Computed values

Formula; Symmetry; Case; Functional; Remark; Result
Dy2O2Se; P-3m1, #164; -; TASK; 4f levels left out; theoretical band gap E_g 3.51 eV
LaNb3O9; C2/m; -; DFT (r2SCAN); -; V/N 14.1 A^3/atom
MgZr2O5; Cmcm, #63; -; DFT (r2SCAN); -; "theoretical density 4.42 g/cm³; energy relative to the most stable decomposition products 56 meV atom⁻¹; atomization energy per atom 6.90 eV per atom"
CsLi3MgTe3; Cmme; Sb on Te's site; r2SCAN+rVV10, against HSE06's band edges; -; "donor level below the CBM 2.34 eV; E_A − E_V of the dopant 0.87 eV; ionization energy of the deepest defect level, measured from the nearer band edge 0.87 eV"
BaPtSi; P213, #198; -; the RPA on formation and cohesion (on r2SCAN's orbitals); -; "RPA energy of formation ΔE_f -0.97 eV per atom; cohesive energy in the random-phase approximation 4.91 eV per atom"
Ba2Ag2O5; P42/m, #84; -; DFT (r2SCAN); -; "theoretical density 6.15 g/cm³; energy relative to the most stable decomposition products 78 meV atom⁻¹; atomization energy per atom 4.08 eV per atom; DOS(E_F) 0.27 per eV per atom"
CuAl3O6; Cm, #8; -; hybrid DFT (HSE06); -; theoretical min. direct gap 2.74 eV
Hf18Si19; P-4m2, #115; -; DFT (r2SCAN); -; ΔH_f -0.79 eV per atom